formula & space group & theory & remark & mixing energy relative to Bi₂FeAlO₆ and As₂FeAlO₆ in the R3 structure [meV/atom] \\
\hline
Al1 As1 Bi1 Fe1 O6 & #146 & GGA-PBE & doubtful: the cell and its end members may not have kept one structure & 28.91 \\